DFT results

transition-state theory on r²SCAN+rVV10 predicts that the reaction O-H* + Hf(NMe2)4 → O-Hf(NMe2)3* + HNMe2 (Hf(NMe2)4 = tetrakis(dimethylamido)hafnium) at a full inhibitor layer of 1,2,4-triazole (bound by triazole + OH* → C2H2N3* + H2O; 3.4 per nm²) on amorphous SiO2 with 4.1 OH/nm² (1.45 nm² surface unit cell, gas-phase pressure of 10 Pa) (remark: not checked against measurements; a higher saddle may lie on the way; an unconfirmed saddle; one patch of a glass that a learned potential made; the slab has a lower form; with estimated vibrations) has a log10 of the pre-exponential factor for the reaction from the adsorbed state in s⁻¹ at 250 °C of 13.1 and a log10 of the forward rate constant from the adsorbed state (s⁻¹) at 250 °C of 3.6.